Computed values

- As2 Ga7 P2 Sb3 (Cm, no. 8), neutral gallium-site vacancy (site 6 of 7), 42-atom cell, from the pure elements: LDA (remark: doubtful: it includes the strain energy of another functional's geometry) defect formation energy 2.10 eV
- C1 Cu1 Ni1 Y2 (P4/mmm, no. 123), neutral carbon-on-nickel antisite defect, 30-atom cell, from the pure elements: PET-OMat-S (machine-learned potential) defect formation energy 1.68 eV